compound & case & theory & remark & quadrupole coupling C_Q of ¹⁷O [MHz] & field-gradient asymmetry η \\
\hline
a-InGaZnO$_4$ (low density, 5.53 g/cc) & O atom (neighbours Ga at 1.86 Å (which has 4 O), Zn at 2.03 Å (4 O), In at 2.14 Å (5 O), In at 2.38 Å (5 O); 2.5 Å from the defect) at interstitial H (charge -1; as H on metal; nearest metals In at 1.8 Å, In at 2.0 Å, In at 3.3 Å, Zn at 3.4 Å and Ga at 3.4 Å) & HSE06 on r2SCAN geometries & such values missed their lab check; a learned potential made the glass; usually not the lowest form at this charge & 4.02 & 0.24 \\